Simulation summary

According to r2SCAN meta-GGA, Co<sub>Ru</sub><sup>0</sup> in LaRuCoB<sub>2</sub> (space group I-4m2, tetragonal) (simulation box of 25 atoms) has a density of states within about 0.4 eV of the Fermi level of 0.386 states/eV per atom.
At the DFT (PBEsol) level, a neutral Ti vacancy in TiAu4Zn3 (space group P4/mmm) (32-atom cell) shows a density of states within about 0.4 eV of the Fermi level of 0.496 states/eV per atom.
At the r2SCAN meta-GGA level, a neutral Sb vacancy (site 1 of 2) in In5As2Sb3 (space group C2/m) (30-atom cell) shows a density of states within about 0.4 eV of the Fermi level of 0.414 states/eV per atom.
At the r2SCAN meta-GGA level, V<sub>Zr</sub><sup>0</sup> in Y<sub>3</sub>ZrO (space group Pm-3m, cubic) (simulation box of 40 atoms) shows a density of states within about 0.4 eV of the Fermi level of 1.084 states/eV per atom.
According to LDA+SOC, Mn<sub>Cu</sub> in Cu<sub>3</sub>Sn (space group P6<sub>3</sub>/mmc, hexagonal) (16.7% Mn-doped) has a density of states within about 0.4 eV of the Fermi level of 0.470 states/eV per atom, a net spin moment of the cell of 3.459 μB, a largest spin moment on one atom of 3.186 μB and a largest orbital moment on one atom, in size of 0.024 μB.
At the BEEF-vdW level, TiMo<sub>3</sub>Ge<sub>8</sub> (space group Pm, monoclinic) shows a density of states within about 0.4 eV of the Fermi level of 0.424 states/eV per atom.
According to HSE06 hybrid DFT, a vanadium-on-Ti substitution in Ti<sub>2</sub>In<sub>3</sub> (space group P4/m, tetragonal) (1/12 substitution) has a density of states within about 0.4 eV of the Fermi level of 0.346 states/eV per atom, a spin polarisation near the Fermi level of -2.76 %, a net spin moment of the cell of 0.627 μB and a largest spin moment on one atom of 2.541 μB.
According to DFT (PBEsol), Br<sub>Te</sub> in Hf<sub>5</sub>Te<sub>4</sub> (space group I4/m, tetragonal) (1/12 substitution) has a density of states within about 0.4 eV of the Fermi level of 0.526 states/eV per atom.